| formula | space group | theory | remark | highest optical phonon frequency at Γ [cm^-1] |
|---|---|---|---|---|
| Co2NiGe2 | R3m | GGA-PBEsol | without LO-TO splitting | 280 |